Computed values

According to r2SCAN, cubic Ir2P in Fm-3m, No. 225 (crystal structure from r2SCAN) (remark: the lattice has imaginary phonons at 295 K in one or more functionals) has a specific Sharvin conductance, (001) plane of 0.794 ×10¹⁵ S/m², a specific Sharvin conductance, (110) plane of 0.819 ×10¹⁵ S/m² and a specific Sharvin conductance, (111) plane of 0.840 ×10¹⁵ S/m². According to LAK on r2SCAN geometries, an In atom (bonded to 5 O at 2.10 to 2.14 Å) in amorphous In-Ga-Zn oxide (In:Ga:Zn = 5:1:3) (defect-free, quenched sample 3) (remark: such values missed their lab check, which had only other elements; a learned potential made the glass) has a C_Q(¹¹⁵In) of 169 MHz. At the r2SCAN ΔSCF level, an In atom (with a share of the trapped electrons; neighbours O at 2.13, 2.21, 2.25, 2.55 and 2.56 Å; nearest metal Ga at 2.62 Å; 2.05 Å from the defect) at an O vacancy holding one H (charge -1; as H on metal; the missing O was bonded to 1 In, 1 Ga and 2 Zn; nearest metals Zn at 1.8 Å, In at 2.0 Å, Ga at 2.2 Å, Zn at 2.3 Å and In at 3.4 Å) in amorphous InGaZnO4 (cooled at 270 K/ps) (remark: not checked against measurements; a learned potential made the glass; it may ionize in a larger cell; metals trap two of the electrons, and in HSE06 such forms are almost never as stable as charge +1; includes a lasting rearrangement of the glass; without the cell's charged background, about 0.2 eV higher per unit of positive charge) shows an In 3d XPS binding energy shift vs. the mean over In atoms in the defect-free film of -0.59 eV. At the binary-encounter-Bethe (BEB) theory on Hartree-Fock orbitals with an ωB97M-V threshold level, gaseous GeH2(OH2) (name: aquadihydridogermanium) (remark: not checked against measurements) shows a Maxwell-averaged electron ionisation rate coefficient ⟨σv⟩ at Te = 2 eV of 6.1e-16 m³/s, a Maxwell-averaged electron ionisation rate coefficient ⟨σv⟩ at Te = 3 eV of 3.5e-15 m³/s, a Maxwell-averaged electron ionisation rate coefficient ⟨σv⟩ at Te = 5 eV of 1.7e-14 m³/s and a Maxwell-averaged electron ionisation rate coefficient ⟨σv⟩ at Te = 10 eV of 6.7e-14 m³/s. According to transition-state theory on optB88-vdW//r2SCAN+rVV10, the reaction [C4H9S]* + Hf(NEtMe)4 → NEtMe* + [C4H9S]Hf(NEtMe)3* (Hf(NEtMe)4 = tetrakis(ethylmethylamido)hafnium) at a full inhibitor layer of butanethiol (bound by BuSH → C4H9S* + ½ H2; 6.1 per nm²) on bare Cu(111) surface (1.48 nm² periodic slab, gas held at 10 Pa) (remark: not checked against measurements; a higher saddle may lie on the way; a product has no bond to the surface, and might desorb; a surface atom is drawn up, over an unknown barrier; an inhibitor lifts off the surface, over an unknown barrier; from a constrained structure, not a true saddle; the product can fall back, so it assumes a further step that takes 1 s; the separated products may be too high; with estimated vibrations) has a log10 of the site-normalized net reaction rate in s⁻¹ at 150 °C, with competing channels neglected of -28.2, a log10 of the site-normalized net reaction rate in s⁻¹ at 250 °C, with competing channels neglected of -26.0 and a log10 of the site-normalized net reaction rate in s⁻¹ at 350 °C, with competing channels neglected of -24.5. At the RPBE//r2SCAN+rVV10 level, the reaction S(g) → S(surface) on Ru(0001) surface carrying 4.0 adsorbed sulfur atoms per nm², with no termination before adsorption (0.76 nm² surface cell) (remark: r2SCAN+rVV10 missed its lab check) shows an integral reaction energy at this coverage, averaged from zero coverage of -5.24 eV. According to HSE06 on r2SCAN+rVV10 geometries, vacancy-compensated Mg-doped Hf0.5Zr0.5O2 in the antipolar Pbca structure, 3.12% Mg on cation sites, 1.56% V_O on O sites (εxx = εyy = -1% referred to the polar phase's (001) plane, this phase's own lowest-energy orientation, one SQS realization, Zr16Hf15MgO63) (remark: not checked against measurements) has an energy relative to the polar o-phase (Pca2_1) film of -13.9 meV per formula unit. At the ωB97M-V//ωB97X-D3(BJ) level, cleavage of free ReO2F⁺ into ReOF and O with the charge retained on the O fragment (remark: not checked against measurements) shows an E_diss at 0 K of 10.21 eV. According to r2SCAN+rVV10, a ferroelectric o-phase (Pca21) Hf0.5Zr0.5O2 (001) layer between two grounded Cu (111) contacts (8 cation planes thick, ordered alloy, fcc Cu strained to fit the film, abrupt single-domain model, polarization counted from cubic fluorite, at the interface that the polarization points toward) (remark: not checked against measurements; the film reconstructed here) has a distance along the interface normal from the film's last cations to the 1st electrode layer of 2.57 Å, a rumpling of the electrode's first atomic plane of 0.48 Å, a QTAIM charge per unit area on the closer half of the electrode of -1.90 e/nm², an avg. Bader charge, outermost film O of -1.28 e and a signed distance from the film's outermost cation plane to its outermost oxygen atom (outward positive) of 0.45 Å. At the PBEsol at r2SCAN's lattice level, a pair made of C substituting for O and N substituting for O in corundum (Al2O3) (charge -1, C1 symmetry, local vibrational mode: the only one) (remark: its lab check passed, but had no case like this) shows a harmonic vibrational wavenumber of 982 cm⁻¹. At the a mean-field microkinetic model on optB88-vdW//rev-vdW-DF2 (worse than guessing on published processes) level, thermal ALD of Ir on Ir(111) using sequential pulses of Ir(Me-amd)(CO)2, O2 and H2 (doses: 10 Pa for 2 s then 100 Pa for 10 s then 100 Pa for 10 s, with 5 s purges, Me-amd: N,N'-dimethylacetamidinate) (remark: this model missed its lab check; the model has no sink for the precursor's carbon, so any that stays limits growth; self-limited growth, with solid C favoured) shows a net Ir growth per cycle at 200 °C of 2.2 atoms/nm². At the LAK level, an interstitial O atom in a stack of amorphous SiO2 between two Ru(0001) electrodes, with 1.1 excess O atoms per nm² (interface 1, 3.5 Å on the electrode side, density per area 10.5×10¹³ cm⁻²) (remark: one site in one model) shows a Bader charge on O of -1.02 e. According to r2SCAN+rVV10//rev-vdW-DF2, gaseous Nb2I10 in the saturated vapor over solid Nb2I10 (P-1 molecular crystal with 1 formula unit in the primitive unit cell) (remark: the same calculation in rev-vdW-DF2 missed its lab check on differences between like compounds; melting and decomposition are ignored; the crystal's vibrations may need more k-points) has a vapour-phase mole fraction at the temperature where the vapour pressure reaches 1 Torr of 9.7e-07. According to r2SCAN, interstitial F in cubic Mo3Si in Pm-3n, No. 223 (P_F2 = 1 bar, solid solution only, compounds not considered) (remark: not checked against measurements) has a common logarithm of the equilibrium F-to-host atom ratio in solid solution at 100 °C of -30.9, a common logarithm of the equilibrium F-to-host atom ratio in solid solution at 400 °C of -18.9 and a common logarithm of the equilibrium F-to-host atom ratio in solid solution at 800 °C of -13.2. At the r2SCAN-D4//ωB97X-D3(BJ) level, ion-pair production in the gas phase (e + RhBr4 → RhBr3⁺ + Br⁻ + e) (remark: not checked against measurements; a ground state's spin is unsure) shows a 0 K thermochemical threshold energy of 7.63 eV. At the r2SCAN with semicore states level, a Zn atom (bonded to 4 O at 1.91 to 2.11 Å) in amorphous In-Ga-Zn-O (In:Ga:Zn = 1:3:2) (non-defective cell, melt-quench realization 4) (remark: such values missed their lab check; a learned potential made the glass) shows a C_Q (e²qQ/h) of ⁶⁷Zn of 24.8 MHz. According to RPBE//r2SCAN+rVV10, the reaction O-SiH3* + H2O → O-SiH2(OH)* + H2 (co-reactant's ligand exchange; following O-H* + SiH3(NiPr2) → O-SiH3* + HNiPr2; the grafted Si is bonded to one O of the surface) on α-cristobalite SiO2(101) with 4.9 Q3 silanols (single Si-OH) per nm² (1.63 nm² surface cell) (remark: not checked against measurements) has an energy of adsorption before reaction, with negative values for bound states of -0.38 eV, a ΔE_rxn from the separated reactants to the separated products of -0.98 eV, a reaction energy from separated reactants to separated products, best site found of -1.04 eV, a reaction energy to the adsorbed product state, referenced to the separated reactants, before desorption of -0.97 eV and a desorption energy of the volatile product of -0.01 eV. According to LDA, polar Pca2₁ HfO2 with anion-site N at 3.12% and charge-compensating O vacancies at 1.56% of the O sites (zero stress, Hf32O61N2 supercell, homogeneous polarization switching via the tetragonal phase) (remark: the same calculation in r2SCAN+rVV10 missed its lab check; real films switch at far lower fields) has a forward intrinsic coercive field (maximum-slope estimate from the switching path) of 16.3 MV/cm and an ideal coercive field from the steepest point of the switching energy profile, backward of 13.5 MV/cm. At the CCSD(T)//ωB97X-D3(BJ) level, the gas-phase dissociative electron attachment e⁻ + SiMe2(NC4H8) → SiMe(NC4H8)⁻ + CH3 (ligand: pyrrolidino) (remark: not checked against measurements) shows a 0 K thermochemical threshold energy of 2.09 eV. According to r2SCAN, cubic W in Im-3m, No. 229 (sheared along [001] on (110), cell otherwise free to relax) has a stored elastic energy under 21% shear deformation of 294.7 meV/atom, a stored elastic energy under 24.5% shear deformation of 388.6 meV/atom, a stored elastic energy under 28% shear deformation of 490.8 meV/atom, a stored elastic energy under 31.5% shear deformation of 597.1 meV/atom, a stored elastic energy under 35% shear deformation of 704.1 meV/atom and a stored elastic energy under 38.5% shear deformation of 804.9 meV/atom. At the HSE06 level, substitutional Mg in diamond cubic Si in Fd-3m, No. 227 (charge +1, spin 3/2, about Td symmetry, nucleus: Si with 4 Si at 2.35 to 2.36 Å, 7.73 Å from the atom with the most spin, mean of 12 alike) (remark: the isotropic part lacks core polarization) shows a ²⁹Si HFC Axx (principal value of smallest magnitude) of -0.84 MHz, a median-magnitude eigenvalue of A(²⁹Si) of -0.97 MHz and a ²⁹Si principal hyperfine coupling constant of largest magnitude of -3.26 MHz. At the r2SCAN+rVV10 with PBEsol's Born charges and ε∞ level, MgO in the rock-salt structure with Be occupying 4 of the 16 Mg sites in the cell (one quasi-random cell, (111) film at +1% biaxial strain, space group P1, pseudocubic axes a ≤ b ≤ c, single domain at 0 K and fixed strain) (remark: not checked against measurements; for one orientation of the dopants; r2SCAN+rVV10 misses the rise in permittivity seen in real (Be,Mg)O films) shows a large-signal out-of-plane permittivity over ±1 MV/cm of 9.31, a P(1 MV/cm) − P(0) along the film normal of 0.74 μC/cm² and an energy stored per unit volume at a through-thickness field of 1 MV/cm of 0.37 J/cm³. At the ωB97M-V//ωB97X-D3(BJ) level, gaseous Ir(NMe2)2 (name: bis(dimethylamido)iridium) shows a contribution of iridium 5d atomic orbitals to the molecular orbital holding the excess electron in the relaxed anion of 83 %, a contribution of iridium 6s atomic orbitals to the molecular orbital holding the excess electron in the relaxed anion of 13 % and an rms radius of the anion orbital holding the extra electron after geometry relaxation of 1.4 Å. At the rev-vdW-DF2//r2SCAN+rVV10 level, SiH3 bound to hydroxylated monoclinic HfO2(-111), areal OH densities: terminal 2.3/nm², bridging 2.3/nm² (undissociated, 0.76 molecules/nm²) (remark: not checked against measurements) shows an E_slab+ads − E_slab − E_ads,free of -0.86 eV. According to HISS, Cr substituting for Si in beta-Si3N4 (spin state with total moment 3 μB for defect charge -1 and 4 μB for defect charge -2) (remark: such values missed their lab check) has a vertical transition energy for radiative electron capture, initial charge state -1 of 1.30 eV, an E_abs for electron photoemission to the conduction band from q = -2 (vertical) of 3.00 eV, a photon energy of vertical emission on hole capture at charge -2, if radiative of 3.63 eV and a vertical photoionisation energy for hole release from charge state -1 of 5.33 eV. At the HSE06 ΔSCF on r2SCAN geometries level, Si substituting for Zn in B4 ZnO (charge +2, atom: Zn with 4 O at 1.94 to 2.14 Å, 3.3 Å from the defect) (remark: such values missed their lab check, which had only other elements) shows a ΔEB(Zn 2p) relative to the perfect crystal of 1.16 eV. At the transition-state theory on ωB97M-V//PBE0-D3(BJ) level, the gas-phase reaction Mg(NMe2)2 → MgH(NMe2) + MeN=CH2 (remark: not checked against measurements; the saddle lies below the separated products) shows a log10[k∞(200 °C)/s⁻¹] of -0.1, a log10[k∞(300 °C)/s⁻¹] of 2.4 and a log10[k∞(400 °C)/s⁻¹] of 4.1. According to RPBE, RuAl in Pm-3m (in biaxial tension in (111), equal strains in the plane, free along its normal) (remark: not checked against measurements; in r2SCAN an instability sets in before the peak) has an ideal biaxial strength (first maximum of the true stress) of 31.8 GPa and a biaxial engineering strain at peak stress of 18 %. According to r2SCAN ΔSCF, substitutional Te in diamond-cubic Ge in Fd-3m, No. 227 (at the measured lattice, charge +2, atom: Ge with 3 Ge at 2.45 Å and 1 Te at 2.71 Å, 2.7 Å from the defect) (remark: such values missed their lab check; one k-point can split like atoms by about 0.3 eV; less sure, as charge may have moved towards the hole) has a ΔEB(Ge 2p) relative to the perfect crystal of 0.92 eV and a final-state term of the Ge 2p CLS (referenced to the defect-free bulk) of -0.01 eV. At the r2SCAN+rVV10 level, a short-circuited SrIrO3/BaTiO3/SrIrO3 (001) capacitor with a tetragonal P4mm film and SrO-terminated electrodes (single-domain TiO2-terminated slab, 17 cation layers thick, cubic perovskite SrIrO3 constrained to the slab's in-plane lattice, abrupt contacts) (remark: not checked against measurements) shows an internal electric field along the film normal (positive along the polarization) of -1.9 MV/cm. According to ωB97X-D3(BJ), gaseous CF2=C=CF2 (name: tetrafluoroallene) has a zero-point energy correction of 0.740 eV, a lowest harmonic vibrational frequency of 93 cm⁻¹ and a largest harmonic wavenumber of 2163 cm⁻¹. At the B2GP-PLYP-D3(BJ)//ωB97X-D3(BJ) level, gaseous BHFCl (name: chlorofluoroborane) (remark: not checked against measurements; the ion is at best metastable) shows an electron affinity E(optimized neutral) − E(optimized anion) of -0.32 eV and an anion vertical detachment energy of 0.86 eV.